The initial uptake of MoCl5 after the inhibitor pyridine (100 Pa; a full layer wherever it stays) on bare Mo(110) vs. monoclinic ZrO2(-111) hydroxylated to 4.5 nm⁻² bridging OH (at 10 Pa precursor) was studied in transition-state theory on r2SCAN+rVV10 (no better than guessing on published processes) (remark: this method missed its lab check on sticking probabilities; first steps on ideal surfaces, not a film's selectivity; the limits are for a further step that takes 1 s or no time; this approach missed its lab check on selectivity; uptake on Mo(110) may be too high; uptake on ZrO2 may be too high), where its lower estimate of log10 of the relative uptake rate, Mo(110) vs. ZrO2, at T = 550 °C equals -4.7 and its upper end of the range of log10(rate on Mo(110) / rate on ZrO2) for uptake at 550 °C equals 0.0.